Task: estimate the r²SCAN result for Ru3OsP2O10 [C2/m].
Answer: V/N 11.5 A^3/atom

Q: What does GGA-PBEsol give for a Mn_Mo center in majindeite (Mg₂Mo₃O₈) (1 in every 6 substituted) (remark: doubtful: a label or description may not fit the structure that was computed)?
A: The density of states within about 0.4 eV of the Fermi energy is 0.071 states/eV per atom, the spin polarization near the Fermi level is -12.01 %, the cell spin magnetic moment is 1 μ_B and the maximum site-projected spin moment is 1.190 μ_B.

Q: What does PET-OMat-S (machine-learned potential) give for C3 Ca4 Fe4 N1 P4 [I4mm]?
A: The formation energy per atom is -0.46 eV atom⁻¹.

Q: What does AM05 give for Co3 Mo1 W2 [Pmm2]?
A: The calculated E_gap is 0.00 eV.

Task: estimate the HSE result for a V_C (q = 0) center (site 1 of 4) in C4 Mo1 Si3 [P1] (periodic cell with 32 atoms) (remark: doubtful: the cells may differ in a second way, such as a distortion that only some of them made, so their differences needn't come from the stated change).
Answer: density of states within about 0.4 eV of the Fermi energy 0.064 states/eV per atom

Q: What does SOGGA give for a neutral Pt-on-Au antisite in Pt2Au2Cu3 [P-1] (28-atom cell, from the pure elements) (remark: doubtful: it includes the strain energy of another functional's geometry)?
A: The E_form is -0.05 eV.

Task: estimate the HSE result for Cu4Hg2Sn2SeSTe6 [Cm] (remark: doubtful: it includes the strain energy of another functional's geometry).
Answer: energy relative to the composition-weighted average of Cu₂HgSnSeTe₃ and Cu₂HgSnSTe₃ in their Cm forms 0.762 meV/atom

Q: What does GGA-PBEsol give for the (110) surface plane of Np1 Te1 [Fm3̄m] (12.9 Å thick layer)?
A: The calculated E_gap is 0.00 eV.

Task: estimate the HISS result for the (001) surface of V4SbSe8 [F-43m] (5.1 Å film) (remark: doubtful: this k-mesh is coarse for a metal).
Answer: vacuum work function 5.50 eV

Q: What does vdW-DF3-opt2 give for Pd substituting for Mo (site 1 of 2) in δ-MoN [P63mc] (1 in 16) (remark: doubtful: it includes the strain energy of another functional's geometry)?
A: The ΔE_sub is 3.28 eV.

Task: estimate the GGA-PBEsol result for the (100) surface of CsAgCdTe2 [I-4m2] (6.8 Å film).
Answer: calculated lowest direct bandgap 0.759 eV

Task: estimate the r²SCAN+D3(BJ) result for S1 Sb4 Te5 [C2/m].
Answer: V/N 31.4 A^3/atom

Q: What does r²SCAN give for a La_Ru (q = 0) center in Ca2 La1 Ru1 Sr1 [P4/mmm] (periodic cell with 30 atoms)?
A: The density of states within about 0.4 eV of the Fermi energy is 0.831 states/eV per atom.

Task: estimate the optB88-vdW result for an atomically thin sheet of I2 Nb1 S1 Se1 [P1̄] (2L).
Answer: electron affinity χ 3.95 eV

Q: What does MN15 give for Ga substituting for Al (site 6 of 6) in Al8P7As [Amm2] (1 in 16)?
A: The calculated widest gap in the density of states around E_F is 3.344 eV and the calculated E_LUMO − E_HOMO is 3.344 eV.

Task: estimate the GGA-PBEsol result for Ti4N [Pm-3m].
Answer: density of states within about 0.4 eV of the Fermi energy 0.984 states/eV per atom, G_VRH 90.53 GPa, aggregate Young's modulus Y (VRH) 230.8 GPa, elastic stiffness coefficient c11 282.1 GPa, elastic stiffness coefficient c12 114.7 GPa and elastic stiffness coefficient c44 95.41 GPa

Task: estimate the LAK result for the (111) surface of Cs2PoI6 [Fm-3m] (20.3 Å film).
Answer: calculated E_gap 2.15 eV

Task: estimate the HSE result for the (110) surface plane of Bi1 Cs1 Na2 [Fm3̄m] (5.7 Å thick layer) (remark: doubtful: it includes the strain energy of another functional's geometry).
Answer: surface energy per unit area 0.10 J/m²

Q: What does PET-OMat-S (machine-learned potential) give for Bi2 Ca1 Sn2 [R3̄m] (remark: without LO-TO splitting)?
A: The top zone-centre optical mode is 129 cm^-1.

Q: What does r²SCAN give for the (110) surface plane of Mg1 Sc2 Zn1 [Fm3̄m] (7.3 Å thick layer)?
A: The vacuum work function is 4.00 eV.

Task: estimate the MACE-MPA-0 (machine-learned potential) result for C7 Sn1 [P4̄3m].
Answer: G_VRH 122.2 GPa, aggregate Young's modulus Y (VRH) 308.3 GPa, largest normal-mode wavenumber at the simulation cell's Brillouin-zone center 1023 cm^-1, alloy formation energy referenced to the Fd3̄m phases of tin and carbon 1311 meV/atom, ν_VRH 0.261 and empirically predicted hardness H_V 18.46 GPa

Q: What does GGA-PBEsol give for the (101̄0) surface plane of Ga1 Ru1 U1 [P6̄2m] (11.6 Å thick layer)?
A: The vacuum work function is 3.51 eV.

Q: What does rMS-RPBEl give for the (112̄0) surface plane of Cs1 H1 Na1 P1 [P3m1] (15.2 Å thick layer)?
A: The electron affinity χ is 1.37 eV.

Task: estimate the GGA-PBEsol result for the (010) surface plane of Ag2 Ba3 Sn2 [C2/m] (9.9 Å thick layer).
Answer: surface energy per unit area 0.63 J/m²